DFT results

1. amorphous InZnO_x (In/Zn = 1/5), O atom (bonded to 1 In and 3 Zn; 3.32 Å from the defect) at an O vacancy (charge 0; the missing O was bonded to 4 Zn; nearest metals Zn at 1.5 Å, Zn at 1.8 Å, Zn at 2.0 Å, Zn at 2.4 Å and Zn at 3.2 Å): r2SCAN (remark: not checked against measurements; a learned potential made the glass; with the core hole its sign may differ) initial-state ΔBE(O 1s) vs. the O mean in the defect-free film 0.65 eV, initial-state ΔBE(O 1s) vs. the same atom without the defect 0.01 eV
2. the reaction HI* → H* + I* on Al/Ni-terminated NiAl(110) precovered with 4.3 I per nm², 0.94 nm² cell: harmonic transition-state theory on rev-vdW-DF2 (remark: this method missed its lab check on clean surfaces' barriers) decadic logarithm of the forward rate coefficient in s⁻¹ at 200 °C 13.0, decadic logarithm of the forward rate coefficient in s⁻¹ at 300 °C 12.9, decadic logarithm of the forward rate coefficient in s⁻¹ at 400 °C 12.8, log10 of the reverse rate constant in s⁻¹ at 300 °C, per site at unit coverages 4.6
3. CH₃NHC on the (0001) surface of ruthenium: rev-vdW-DF2 d_min(C–Ru), adsorbate C to surface Ru 1.99 Å, d_min(N–Ru), adsorbate N to surface Ru 2.28 Å, longest carbon-nitrogen bond length in the adsorbate 1.47 Å, adsorbate N–H bond length 1.02 Å, adsorbate C–H bond length 1.10 Å
4. Ir in Fm-3m, interstitial N, under 1 bar of N2, if no compound forms: r2SCAN (remark: this method missed its lab check on heats of solution) log10 of the nitrogen solubility (atoms per host atom) at 100 °C -44.7, log10 of the nitrogen solubility (atoms per host atom) at 400 °C -26.8, log10 of the nitrogen solubility (atoms per host atom) at 800 °C -18.4